Calculated properties

1. Al₂Ga₂NAs₃ (Pmm2): HSE density 4.675 g/cm³, mean distance to the nearest neighbour 2.279 Å, lattice constant a 3.784 Å, lattice constant b 3.840 Å, lattice constant c 10.57 Å, mean distance from the N site to its 4 nearest neighbours 2.090 Å
2. CdBe₆S₇ (R3m): SevenNet-0 (machine-learned potential) shear modulus (Hill average) 37.40 GPa, Young's modulus (Hill average) 97.93 GPa, elastic constant C11 136.6 GPa, elastic constant C12 51.90 GPa, elastic constant C13 56.08 GPa, elastic constant C33 173.7 GPa
3. Ta2O5 (C2/m), +2% biaxial strain in the (100) plane, other dimensions held: GGA-PBEsol static permittivity 16.0; vs measured: unstrained Ta2O5 (phase not stated): static permittivity 25 (298 K, approximate)
4. LiMgPtAs (F4̄3m): r²SCAN density of states within about 0.2 eV of the Fermi level 0.129 states/eV per atom, shear modulus (Hill average) 25.71 GPa, Young's modulus (Hill average) 71.02 GPa, elastic constant C11 108.6 GPa, elastic constant C12 95.42 GPa, elastic constant C44 57.86 GPa
5. TlO3Cl (R3m): r²SCAN (remark: without LO-TO splitting) top optical phonon 929 cm-1
6. Hf2Ti2Se5S3 (P1): optB88-vdW (remark: doubtful: it includes the strain energy of another functional's geometry) energy of mixing from HfTiS4 and HfTiSe4 in the C2/c structure 3.583 meV/atom
7. CsLi₂P (Pmmn): LDA volume 23.3 Å³/atom
8. Cd₆TiO₈ (Fm3̄m): SevenNet-0 (machine-learned potential) energy of formation -1.44 eV/atom